DFT results

crystal  symmetry  theory  result
C8H6O6Pb  P-1  r²SCAN+rVV10  elastic stiffness constant C<sub>24</sub> -11.6 GPa; elastic stiffness constant C<sub>25</sub> 2.2 GPa; elastic stiffness constant C<sub>26</sub> -5.3 GPa; elastic stiffness constant C<sub>34</sub> -12.3 GPa; elastic stiffness constant C<sub>35</sub> -7.2 GPa; elastic stiffness constant C<sub>36</sub> -0.9 GPa
CuFr<sub>2</sub>BrCl<sub>6</sub>  I4/mmm  r²SCAN+rVV10  electron band mass 0.46 m₀
Au<sub>10</sub>Pd<sub>2</sub>La  Fmmm  DFT (r2SCAN)  R at λ = 450 nm 52 %; R at λ = 550 nm 57 %; R at λ = 633 nm 58 %; R at λ = 650 nm 59 %
CdF<sub>2</sub>·2H<sub>2</sub>O  C2/m  r²SCAN+rVV10  d<sub>NN</sub>(O–H) 0.98 Å; d<sub>NN</sub>(H–F) 1.68 Å; d<sub>NN</sub>(Cd–O) 2.22 Å
Sr3Ga3Al2  Cmcm  DFT (r2SCAN)  average volume per atom 25.7 Å^3/atom
Pd<sub>5</sub>Ir  P-6m2  DFT (r2SCAN)  modulus of the Ir atomic spin moment with SO coupling 0.37 μ_B; total spin mag. moment incl. SO coupling 1.85 μB per formula unit
Al<sub>2</sub>GaFe<sub>5</sub>  I4/mmm  DFT (r2SCAN)  d<sub>NN</sub>(Fe–Al) 2.54 Å; smallest iron–iron separation d<sub>min</sub> 2.54 Å; d<sub>NN</sub>(Fe–Ga) 2.54 Å
CaRu2Ga2C  P4/mmm  DFT (r2SCAN)  unscreened intraband plasma energy 3.54 eV; first (lowest) plasmon energy 15.14 eV; plasmonic quality factor −ε<sub>1</sub>/ε<sub>2</sub> at 633 nm 0.05; total solar absorptance of an opaque surface 47 %; visible transmittance T<sub>vis</sub> at a film thickness of 10 nm 30 %; spectral extent of optical hyperbolicity 0.00 eV
In<sub>8</sub>Ag<sub>3</sub>Y<sub>3</sub>  Immm  DFT (r2SCAN)  Im ε<sub>inter</sub> at ħω = 3 eV 17; Im ε<sub>inter</sub> at ħω = 5 eV 5.0
Sn<sub>2</sub>ZrSc<sub>3</sub>N<sub>2</sub>  P3m1  DFT (r2SCAN)  n(Sc 3d) per atom summed over filled states 1.7; Sc 3d-band center vs. E<sub>F</sub> (occupied states) -2.69 eV; n(Zr 4d) per atom summed over filled states 2.9; Zr 4d-band center vs. E<sub>F</sub> (occupied states) -2.67 eV; n(Sn 5s) per atom summed over filled states 1.5; Sn 5s-band center vs. E<sub>F</sub> (occupied states) -7.57 eV
Y3Rh2  R-3  DFT (r2SCAN)  G 23.2 GPa; Young modulus 63.4 GPa; Poisson coefficient 0.37; density 6.72 g/cm3; B 80.3 GPa; universal anisotropic index 0.22
γ′-V<sub>2</sub>O<sub>5</sub>  Pnma  DFT (r2SCAN)  elastic stiffness constant C<sub>11</sub> 27.2 GPa; elastic stiffness constant C<sub>12</sub> 26.5 GPa; elastic stiffness constant C<sub>13</sub> 12.2 GPa; elastic stiffness constant C<sub>22</sub> 186 GPa; elastic stiffness constant C<sub>23</sub> 20.4 GPa; elastic stiffness constant C<sub>33</sub> 28.3 GPa